Computed values

Q: What does DFT (r2SCAN) give for F on O's site in α-quartz GeO2 in P3121 (in its lowest form at each charge) (remark: not checked against measurements)?
A: The transition level (−1/+1) above Ev is 3.30 eV, the pressure coefficient of ε(+1/-1) − EV is 10 meV/GPa and the pressure coefficient of the energy separation from the (+1/-1) level up to the CBM is 31 meV/GPa.

Q: What does scalar-relativistic ωB97M-V give for an isolated neutral He–Rh atom pair (lowest-energy electronic solution found, head-on encounter, energy as ECM) (remark: not checked against measurements)?
A: The distance of closest approach at 1 eV is 1.450 Å, the distance of closest approach at 3 eV is 1.282 Å, the distance of closest approach at 10 eV is 1.067 Å, the distance of closest approach at 30 eV is 0.853 Å, the distance of closest approach at 100 eV is 0.622 Å and the distance of closest approach at 300 eV is 0.4404 Å.

Q: What does hybrid DFT (HSE06) give for H interstitial close to the Si(001)/Si3N4 interface (d = 8.5 Å into Si from interface 1, 2-fold Si coordination for q = +1, 1-fold for q = -1) (remark: one site in one model)?
A: The total spin magnetic moment (q = -1) is 0.00 μ_B, the d_min of the H atom (bond to Si, q = -1) is 1.697 Å and the IAO charge on the hydrogen atom (q = -1) is -0.25 e.

Task: estimate the ωB97M-V//ωB97X-D3(BJ) result for the gas-phase reaction Si(CH3)3(OCH3) + cyclo[NHSiH2NHSiH2] → Si(CH3)3(NHSiH2NHSiH2OCH3) (second reactant: a molecular model of a silazane ring of two Si; surface modeled: silicon nitride) (remark: not checked against measurements; a structure keeps a stray imaginary mode).
Answer: enthalpy change from reactants to products at 298 K -106.1 kJ mol⁻¹, reaction Gibbs free energy (T = 100 °C, p = 1 bar) -47.2 kJ mol⁻¹, reaction Gibbs free energy (T = 200 °C, p = 1 bar) -30.1 kJ mol⁻¹, reaction Gibbs free energy (T = 300 °C, p = 1 bar) -12.9 kJ mol⁻¹ and reaction Gibbs free energy (T = 400 °C, p = 1 bar) 4.3 kJ mol⁻¹

Task: estimate the ωB97M-V//ωB97X-D3(BJ) result for the gas-phase electron-impact dissociative ionization CoHCl2 + e⁻ → H⁺ + CoCl2 + 2e⁻ (remark: not checked against measurements).
Answer: 0 K thermochemical threshold energy 14.54 eV

Q: What does hybrid DFT (HSE06) give for an O vacancy near the interface of SiO2 on Si3N4 (0.2 Å into the amorphous Si3N4 from interface 1, at a site bonded to 2 Si, Fermi level at the VBM of amorphous Si3N4, against O2 molecules) (remark: one site in one model; the defect moves or rebonds away from this site; not converged with the cell's size; not checked against measurements)?
A: The defect formation energy in charge state +2 is 5.50 eV.

Q: What does ωB97X-D3(BJ) give for gaseous SnHEt2⁻ (singlet, anion of: diethylhydridotin)?
A: The stockholder (Hirshfeld) charge on Sn is -0.14 e, the Hirshfeld charge on the terminal H atom bonded to the central Sn is -0.19 e and the Hirshfeld charge of each ethyl fragment is -0.33 e.

Q: What does r2SCAN+rVV10 give for Ruddlesden-Popper Sr2TiO4 with 2 Al for Ti and 1 O vacancy in 4 formula units (lowest arrangement found, stress-free, space group Cmmm, the ideal Ruddlesden-Popper cell's axes a ≤ b) (remark: this method missed its lab check)?
A: The soft-mode wavenumber along a is 153 cm^-1, the soft-mode wavenumber along b is 151 cm^-1, the soft-mode frequency along the c axis is 242 cm^-1, the soft-mode fraction of the ionic dielectric tensor component ε_ion,aa is 0.57, the fraction of the b-axis ionic permittivity due to the soft mode is 0.61 and the soft-mode dielectric strength normalised to the sum over all polar phonons (E ∥ c) is 0.49.

Task: estimate the DFT (r2SCAN) result for the O–vacancy complex in Pd in Fm-3m, cubic (O at a site neighboring 3 Pd) (remark: run without spin, though r2SCAN would give the crystal moments; rough, from a coarse k-mesh).
Answer: trace of the relaxation volume tensor 0.8 Å3

Q: What does LAK give for Mg3Pd in P63cm, hexagonal (cell and coordinates from the r²SCAN meta-GGA)?
A: The product of bulk resistivity and electron mean free path for current along a, with constant mean free path is 13.6 ×10⁻¹⁶ Ω m², the product of bulk resistivity and electron mean free path for current along c, with constant mean free path is 11.7 ×10⁻¹⁶ Ω m² and the resistivity scaling figure of merit ρλ (constant-λ approximation, from orientation-averaged σ) is 12.9 ×10⁻¹⁶ Ω m².

Task: estimate the DFT (LDA) result for perovskite CaTiO3:Y,Al (2 Y_Ca + 2 Al_Ti per 8 f.u.) (single SQS, zero stress, space group P1, pseudocubic axes with a ≤ b ≤ c) (remark: not checked against measurements; the perovskite cell's tilts and polarity may come from its cation order; the cell is polar, so this may be a frozen ferroelectric's response; includes local shifts around the defects).
Answer: formal-charge ionic polarization 7.9 μC/cm²

Q: What does ωB97M-V//ωB97X-D3(BJ) give for the gas-phase dissociative ionization e⁻ + InHMe → InH⁺ + CH3 + 2 e⁻ (remark: not checked against measurements)?
A: The 0 K thermochemical threshold energy is 9.17 eV.

Q: What does rev-vdW-DF2 give for Ta(HI)NI2 adsorbed on N-terminated ε-TaN(10-11) (remark: some starts fell apart, so it may be short-lived)?
A: The smallest bond length between Ta of the adsorbate and N of the surface is 2.02 Å, the shortest bond from adsorbate Ta to surface Ta is 2.92 Å, the smallest bond length between I of the adsorbate and Ta of the surface is 2.86 Å, the smallest bond length between N of the adsorbate and Ta of the surface is 2.10 Å, the d_max(Ta-I) within the adsorbate is 2.95 Å and the I-H bond length of the adsorbed species is 1.67 Å.

Task: estimate the DFT (r2SCAN) result for antipolar orthorhombic HfO2 (space group Pbca) with substitutional tantalum at 12.5% of cation sites and charge-compensating vacancies at 3.12% of cation sites (cell and ions relaxed to zero stress, single Hf27Ta4O64 SQS cell) (remark: not checked against measurements).
Answer: smallest of the three pseudocubic lattice parameters 4.984 Å, intermediate axis length of the pseudocubic unit cell 5.054 Å and length of the longest pseudocubic cell edge 5.213 Å

Q: What does r2SCAN+rVV10 give for 4L WSe2 with the stacking sequence AbA-CaC-AcA-CaC (site order: bottom to top, uppercase = anion) (remark: not checked against measurements)?
A: The wavefunction weight on layer 1 from the bottom at the conduction band edge Ec is 8 %, the wavefunction weight on layer 2 from the bottom at the conduction band edge Ec is 33 %, the wavefunction weight on layer 3 from the bottom at the conduction band edge Ec is 41 % and the wavefunction weight on layer 4 from the bottom at the conduction band edge Ec is 18 %.

Q: What does HISS + transition-state theory with a kT/h prefactor give for a Si dangling bond (three C back bonds) near the interface of SiO2 with the polar faces of 4H-SiC (0.8 Å into the 4H-SiC from interface 1, the Si face, (0001), of 4H-SiC against SiO2, total charge -1, reaction: Si-H → H in one of that atom's back bonds) (remark: one path at one site in one model; the bonds that change differ from those named; the same calculation in HSE06 missed its lab check)?
A: The log10 of the ZPE-corrected reverse rate constant in s⁻¹ at 125 °C is 8.4 and the log10 of the ZPE-corrected reverse rate constant in s⁻¹ at 400 °C is 10.5.